Computed values

| crystal | symmetry | system | theory | result | observed |
|---|---|---|---|---|---|
| ScZrC2 | R-3m | - | DFT-r2SCAN | bulk modulus 190 GPa | - |
| ZnAlCrS4 | Imma | - | DFT-r2SCAN | density 3.61 g/cm³; energy above competing phases -2 meV/atom; cohesive energy 4.05 eV/atom | - |
| Cs7In8Sb8As3Te | P2_1 | - | r²SCAN+rVV10 | density 5.14 g/cm³; energy above competing phases 23 meV/atom; cohesive energy 2.79 eV/atom | - |
| NaPd3AsP5 | P2_1/c | - | DFT-PBEsol | formation energy -0.5 eV/atom | - |
| Pr(SeH)Se | P6_3/m | - | DFT-r2SCAN | formation energy -1.4 eV/atom | - |
| Mn2AsTe | P-6m2 | - | DFT-r2SCAN | bulk modulus 64 GPa | - |
| Ti8C2N5 (110) | Immm | - | DFT-PBEsol | surface energy 1.8 J/m2 | - |
| Sr5Y2O8 | Cmcm | (130) surface | r²SCAN+rVV10 | ionization energy 3.5 eV | - |
| LuGe2 | Cmcm | - | DFT-r2SCAN | density 8.83 g/cm³; energy above competing phases 8 meV/atom; cohesive energy 4.60 eV/atom; states at Fermi level 0.38 per eV per atom | - |
| LiSr6La2V3O16 (010) | Cm | - | r²SCAN+U | adsorption energy of H on an anion -1.11 eV | - |
| Ca2La2AlSi3 | Imm2 | - | DFT-PBEsol | bulk modulus 60 GPa | - |
| beta-In2Se3 | R-3m | - | r²SCAN+rVV10 | computed band gap 0.3 eV | band gap 1.31 eV (β) |